First-principles data

At the PBEsol+D3(BJ) level, a (110) film of Cd2As2O7 (about 11 Å thick) shows an ionisation energy of 7.15 eV.

According to r2SCAN, a Hg2ZnTeS2(100) slab (space group Imm2) (4.3 Å thick film) has an ionisation energy of 5.69 eV.

According to PBEsol, an In2AlNP2(11-20) slab (space group P3m1) (7.7 Å thick film) has an ionisation energy of 5.38 eV.

At the HSE06@PBE level, the (10-10) surface of wurtzite AlP (space group P63mc) (6.7 Å film) shows an ionisation energy of 6.24 eV.